Computed values

We ran HSE06 on Cs2FeF5 (P4/mmm) and found that its ΔE_f is -2.9 eV per atom. We ran HSE06 on TiRu2P2 (I4/mmm, no. 139) (remark: doubtful: it includes the strain energy of another functional's geometry) and found that its ΔE_f is -0.8 eV per atom. We ran r2SCAN on K5AuAs2 (R-3m, no. 166) and found that its ΔE_f is -0.6 eV per atom. When Sn4Si5Ge (Imm2, no. 44) is calculated with HSE06, the ΔE_f is 0.1 eV per atom. We ran PBEsol on Sc2SiS (R-3m, no. 166) and found that its ΔE_f is -1.4 eV per atom. We ran optB86b-vdW on Fr2PdH6 (Fm-3m, no. 225) and found that its ΔE_f is -0.2 eV per atom. When BaMgSe2 (R3m, no. 160) is calculated with PET-MAD-S 1.6 (machine-learned potential), the ΔE_f is -1.8 eV per atom. We ran rVV10 on HfSSe (P21/m) and found that its ΔE_f is -1.5 eV per atom. When Ta3W2 (R-3m, no. 166) is calculated with RPA@r2SCAN, the ΔE_f is -0.1 eV per atom. We ran PBEsol on Ca4Po3S (Pm-3m) and found that its ΔE_f is -1.5 eV per atom. We ran PET-OMat-S (machine-learned potential) on CrCo5 (Cmmm, no. 65) and found that its ΔE_f is 0.1 eV per atom. When Hf6ScInN2 (Amm2) is calculated with PET-OMAD-S (machine-learned potential), the ΔE_f is -0.9 eV per atom.